First-principles data

[DFT-PBE] Os5Mn2B4 (Pbam, #55): magnetic moment per atom = 0.71 Bohr magnetons per atom
[DFT (r2SCAN)] Zn2Cd2Be3S7 (R3m, #160): theoretical bandgap energy = 2.29 eV
[DFT-PBE] AlGa2As3 (Imm2, #44): V/N = 23.6 Å³/atom
[GLLB-SC] ordered In0.5Al0.5Se (Cm, #8), -2% uniaxial strain along [100]: electron effective mass = 0.28 m0
[DFT-PBEsol] Al6Pt2NiRu3 (Cmmm, #65): theoretical bandgap energy = 0.00 eV
[SCAN] Re2MoTi (Fm-3m, #225): average DOS within approximately ±0.2 eV of the Fermi level = 0.289 states/eV per atom, avg. Fermi velocity vF = 4.536 10⁵ m/s
[DFT-PBE] potassium bromoplatinite (K2PtBr4) (P4/mmm, #123), +2.4% biaxial strain in the (001) plane, other dimensions held: electron effective mass = 0.82 m0
[DFT-PBE] Zr3Si3N8 (Pm, #6), on the lattice of Ge3Si3N8: theoretical minimum direct band gap = 1.984 eV